Simulation summary

HSE06 on r2SCAN geometries gives interstitial Li at the As core of the Lomer edge dislocation in GaAs in F-43m, #216 (Burgers vector 1/2⟨110⟩, line along ⟨110⟩, glide plane (001), core structure: 5/7 ring, one defect per 16.0 Å of line) (remark: not checked against measurements; the crystal between the cell's cores is strongly sheared) a most stable charge state (at the core, Fermi level 47% of the way up the gap) of 1 e and a most stable charge state (in the bulk, Fermi level 47% of the way up the gap) of 1 e.
DD-PBE0 on r2SCAN geometries predicts that an added La atom in a-MgSiO3 (EF = Eg/2 above the VBM) (remark: not checked against measurements; a learned potential made the glass) has a most stable charge state of 3 e.
DFT (r2SCAN) gives an added Ni atom in a-AlN (EF = Eg/2 above the VBM) (remark: not checked against measurements; a learned potential made the glass) a most stable charge state of 0.00 e.
HSE06 on r2SCAN geometries predicts that Be on Ga's site at the Sb core of the 90° Shockley partial in GaSb in F-43m (Burgers vector 1/6⟨112⟩, line along ⟨110⟩, glide plane (111), core structure: glide set, with the double-period reconstruction, one defect per 17.3 Å of line) (remark: not checked against measurements; an electronic state is unsure) has a most stable charge state (at the core, Fermi level at mid-gap) of -1 e and a most stable charge state (in the bulk, Fermi level at mid-gap) of -1 e.
PBEsol on r2SCAN geometries predicts that an added Au atom in a-InGaZnO4 (EF = Eg/2 above the VBM) (remark: not checked against measurements; a learned potential made the glass) has a most stable charge state of 1 e.
HSE06 on r2SCAN geometries gives interstitial H at the Sb core of the 30° Shockley partial in AlSb in F-43m (Burgers vector 1/6⟨112⟩, line along ⟨110⟩, glide plane (111), core structure: glide set, with its core atoms paired along the line, one defect per 17.5 Å of line) (remark: not checked against measurements) a most stable charge state (at the core, Fermi level at mid-gap) of -1 e, a most stable charge state (in the bulk, Fermi level at mid-gap) of -1 e and a transition level above the bulk valence band (+1/-1, in the bulk) of 0.69 eV.
r2SCAN+rVV10 on r2SCAN geometries predicts that an added Hf atom in a-HfO2 (EF = Eg/2 above the VBM) (remark: not checked against measurements; a learned potential made the glass) has a most stable charge state of 4 e.
HSE06 on r2SCAN geometries predicts that Zn on Ga's site at the Ga core of the Lomer edge dislocation in GaP in F-43m, #216 (Burgers vector 1/2⟨110⟩, line along ⟨110⟩, glide plane (001), core structure: 5/7 ring, one defect per 15.4 Å of line) (remark: not checked against measurements; the crystal between the cell's cores is strongly sheared) has a most stable charge state (at the core, Fermi level at mid-gap) of -1 e and a most stable charge state (in the bulk, Fermi level at mid-gap) of -1 e.
DFT (r2SCAN) predicts that an Ca atom inserted into amorphous SiOCN containing 11% H (EF = Eg/2 above the VBM) (remark: not checked against measurements; the glass is a bond-switching model; no lower charge was tried) has a most stable charge state of 0.00 e.
HSE06 on r2SCAN geometries predicts that Cu on Ga's site at the threading edge (a-type) dislocation in GaN in P63mc (Burgers vector 1/3⟨11-20⟩, line along [0001], glide plane (1-100), core structure: 8 ring, one defect per 10.4 Å of line) (remark: not checked against measurements) has a most stable charge state (at the core, Fermi level at mid-gap) of -1 e, a most stable charge state (in the bulk, Fermi level at mid-gap) of -1 e, a transition level above the bulk valence band (0/-1, at the core) of 1.27 eV, a transition level above the bulk valence band (-1/-2, at the core) of 2.54 eV, a transition level above the bulk valence band (+1/0, in the bulk) of 0.30 eV and a transition level above the bulk valence band (0/-1, in the bulk) of 0.99 eV.
r2SCAN+rVV10 on r2SCAN geometries gives an extra gallium atom in compacted amorphous SiO2 (EF = Eg/2 above the VBM) (remark: not checked against measurements; the glass is a bond-switching model) a most stable charge state of 1 e.
DD-PBE0 on r2SCAN geometries predicts that an added Zn atom in a-Nb2O5 (EF = Eg/2 above the VBM) (remark: not checked against measurements; a learned potential made the glass) has a most stable charge state of 2 e.
r2SCAN+rVV10 on r2SCAN geometries gives an extra In atom in hydrogenated amorphous silicon carbonitride (SiCN:H) with 21% H (Fermi level at mid-gap) (remark: not checked against measurements; the glass is a bond-switching model; the cell was lower at charge 0, which isn't counted; the guest binds to a flaw of the glass in some cells) a most stable charge state of 1 e.
PBEsol on r2SCAN geometries gives sp²-bonded amorphous BN with a single Sr interstitial (EF = Eg/2 above the VBM) (remark: not checked against measurements; the glass is a bond-switching model) a most stable charge state of 2 e.
DFT (r2SCAN) predicts that an added Rh atom in a-Al2SiO5 (EF = Eg/2 above the VBM) (remark: not checked against measurements; a learned potential made the glass) has a most stable charge state of 1 e.
PBEsol on r2SCAN geometries predicts that an extra La atom in amorphous Zn2SiO4 (Fermi level at mid-gap) (remark: not checked against measurements; a learned potential made the glass) has a most stable charge state of 3 e.
r2SCAN+rVV10 on r2SCAN geometries gives an added Zn atom in a-ZrSiO4 (EF = Eg/2 above the VBM) (remark: not checked against measurements; a learned potential made the glass) a most stable charge state of 2 e.
HSE06 on r2SCAN geometries predicts that In on Si's site at the C core of the 90° Shockley partial in SiC in F-43m (Burgers vector 1/6⟨112⟩, line along ⟨110⟩, glide plane (111), core structure: glide set, with the double-period reconstruction, one defect per 12.3 Å of line) (remark: not checked against measurements) has a most stable charge state (at the core, Fermi level at mid-gap) of -1 e, a most stable charge state (in the bulk, Fermi level at mid-gap) of -1 e, a transition level above the bulk valence band (0/-1, at the core) of 0.75 eV, a transition level above the bulk valence band (+1/0, in the bulk) of 0.03 eV and a transition level above the bulk valence band (0/-1, in the bulk) of 0.47 eV.
HSE06 on r2SCAN geometries predicts that Pb on Si's site at the perfect 60° dislocation in Si in Fd-3m (Burgers vector 1/2⟨110⟩, line along ⟨110⟩, glide plane (111), core structure: glide set, with a 5/7 ring and its core atoms paired along the line, one defect per 15.4 Å of line) (remark: not checked against measurements) has a most stable charge state (at the core, Fermi level at mid-gap) of 0.00 e and a most stable charge state (in the bulk, Fermi level at mid-gap) of 0.00 e.
DD-PBE0 on r2SCAN geometries gives an added Ca atom in a-La2Si2O7 (EF = Eg/2 above the VBM) (remark: not checked against measurements; a learned potential made the glass) a most stable charge state of 2 e.
DFT (r2SCAN) predicts that an added Ca atom in a-LaAlO3 (EF = Eg/2 above the VBM) (remark: not checked against measurements; a learned potential made the glass) has a most stable charge state of 2 e.
DFT (r2SCAN) predicts that an added Pt atom in a-HfO2 (EF = Eg/2 above the VBM) (remark: not checked against measurements; a learned potential made the glass) has a most stable charge state of 0.00 e.
HSE06 on r2SCAN geometries predicts that an excess W atom dissolved in methylated organosilicate (SiCOH), one –CH3 per Si (EF = Eg/2 above the VBM) (remark: not checked against measurements; the glass is a bond-switching model; no lower charge was tried) has a most stable charge state of 0.00 e.
HSE06 on r2SCAN geometries gives an Ni atom inserted into amorphous SiOCN containing 11% H (EF = Eg/2 above the VBM) (remark: not checked against measurements; the glass is a bond-switching model) a most stable charge state of 0.00 e.
r2SCAN+rVV10 on r2SCAN geometries gives an Sn atom inserted into amorphous SiBCN containing 8% H (EF = Eg/2 above the VBM) (remark: not checked against measurements; the glass is a bond-switching model; no lower charge was tried; the guest binds to a flaw of the glass in some cells) a most stable charge state of 0.00 e.